Mn$_{2}$Fe$_{3}$Ga$_{4}$ in No. 164, pressure: 12 GPa / DFT-r2SCAN / computed band gap 0.00 eV
Ba$_{2}$Ag$_{6}$In in No. 164 / WC / computed band gap 0.00 eV